* Cs2LiCrH6 [P-3m1]: mTASK magnetic moment 0.3 μ_B/atom
* Zn2GeVAs4 [I-42m], using the Zn2GeSiAs4 cell parameters: DFT (r2SCAN) magnetic moment 0.1 μ_B/atom
* KPrS2 [R-3m], biaxially strained by +1.6% in the (0001) plane, cell otherwise fixed: DFT-PBEsol magnetic moment 0.5 μ_B/atom
* PuIn2 [Fd-3m]: DFT-PBEsol magnetic moment 2.0 μ_B/atom